DFT results

[GW (G₀W₀@PBE)] SnSi2O6 (C2): computed direct gap E_g,dir = 6.432 eV
[DFT (PBE)] NiRu (P4/mmm), on the lattice of NiFe: net magnetic moment μ = 0.0 μ_B/atom
[DFT (PBEsol)] Si3C2Ge (P3m1), at 10 GPa: average volume per atom = 12 Å³ per atom
[DFT (PBEsol)] Sr3Hf2SnO9 (P-3m1) (remark: doubtful): harmonic mean of the directional hole effective masses = 1.158 m₀